Simulation summary

1. LiGaSiTe₄ in I4̄, no. 82: r²SCAN+rVV10 volumetric mass density 4.85 g/cm^3, E_coh 3.18 eV/atom
2. CaDyS₂ in Fd3̄m, no. 227: r²SCAN, for the best-conducting or the mean polarisation ħω_p of the lowest plasmon (most conductive polarisation or polarisation average) 2.21 eV
3. LiReN2 in P63/mmc, temperature: 300: Boltzmann equation in r²SCAN average lattice thermal conductivity at 300 K from the Boltzmann transport equation with r2SCAN 54.96 W/m-K, r2SCAN BTE coherent share of κ_lat at 300 K 0.0 %
4. (SCl2)(I2) in P2/c: rev-vdW-DF2 theoretical Eg 0.99 eV